Computed values

cubic CuPd (Pm-3m), lattice parameters set to BePd values by PBEsol -> mean Fermi velocity ⟨vF⟩ 3.984 10⁵ m/s, Drude plasma energy ħω_p averaged over directions 6.969 eV, direction-averaged ρλ 7.080 10⁻¹⁶ Ω m²
hcp Y (P63/mmc) by PBE (remark: doubtful) -> mean Fermi velocity ⟨vF⟩ 2.614 10⁵ m/s
hexagonal close-packed elemental tin by PBEsol (remark: doubtful) -> mean Fermi velocity ⟨vF⟩ 12.48 10⁵ m/s
niccolite (nickel monoarsenide) by revPBE (remark: doubtful) -> mean Fermi velocity ⟨vF⟩ 5.049 10⁵ m/s
NiAs-type nickel sulphide, ε_[1-100] = -0.8%, uniaxial by PBEsol (remark: doubtful) -> mean Fermi velocity ⟨vF⟩ 3.392 10⁵ m/s
4H-metallic silver (P6_3/mmc), initial space group P63/mmc by PBEsol (remark: doubtful) -> mean Fermi velocity ⟨vF⟩ 13.50 10⁵ m/s, total energy with respect to the face-centered cubic phase 0.32 meV/atom
L11 PtCu (R-3m), at 15 GPa by r2SCAN -> mean Fermi velocity ⟨vF⟩ 8.421 10⁵ m/s, Drude plasma energy ħω_p averaged over directions 7.500 eV, Drude plasma frequency for light polarized in the basal plane 8.387 eV, Drude plasma energy ħω_p along the c axis 5.296 eV, direction-averaged ρλ 7.896 10⁻¹⁶ Ω m², bulk resistivity × MFP, basal plane 6.420 10⁻¹⁶ Ω m²
CsCl-type AlIr, -1.5% (001) biaxial strain, out-of-plane dimension fixed by optB86b-vdW (remark: doubtful) -> mean Fermi velocity ⟨vF⟩ 3.746 10⁵ m/s
cubic AlCu2Ru (F-43m), lattice parameters set to NiCu2Al values by AM05 -> mean Fermi velocity ⟨vF⟩ 5.461 10⁵ m/s
L12 GeNi3, under 8 GPa by r2SCAN -> mean Fermi velocity ⟨vF⟩ 1.737 10⁵ m/s, Drude plasma energy ħω_p averaged over directions 1.966 eV, direction-averaged ρλ 23.13 10⁻¹⁶ Ω m²
hexagonal close-packed zinc metal by PBE -> mean Fermi velocity ⟨vF⟩ 13.88 10⁵ m/s, Drude plasma energy ħω_p averaged over directions 9.048 eV, Drude plasma frequency for light polarized in the basal plane 8.466 eV, Drude plasma energy ħω_p along the c axis 10.11 eV, direction-averaged ρλ 9.366 10⁻¹⁶ Ω m², bulk resistivity × MFP, basal plane 10.38 10⁻¹⁶ Ω m²; vs observed: plasma energy 10.01 eV, plasma energy 10 eV
Ni3Si (Pm-3m), -0.8% uniaxial strain along [110] by PBEsol -> mean Fermi velocity ⟨vF⟩ 1.687 10⁵ m/s, Drude plasma energy ħω_p averaged over directions 1.832 eV, direction-averaged ρλ 24.65 10⁻¹⁶ Ω m², total energy per atom referenced to zero strain 0.684 meV/atom, uniaxial stress (tension positive) -2.709 GPa